formula, space group, theory, result
F8HgLi2Tl, "I-4m2, #119", r2SCAN, Curie Weiss temperature -86 K
C3CdCsN3S3, "P2_1/c, #14", r2SCAN, field gradient Vzz (Cs) 2.88 ×10²¹ V/m²; field gradient's asymmetry (Cs) 0.65; quadrupole coupling size (Cs) 0.239 MHz; highest NQR line (Cs) 0.049 MHz
BaCo2Sn2, "C2/c, #15", r2SCAN, quadrupole coupling size (Co) 30.1 MHz; highest NQR line (Co) 6.12 MHz; field gradient Vzz (Sn) 18.2 ×10²¹ V/m²; field gradient's asymmetry (Sn) 0.71
Ag2MnPt5, "I4/mmm, #139", r2SCAN, volume 15.6 Å³ per atom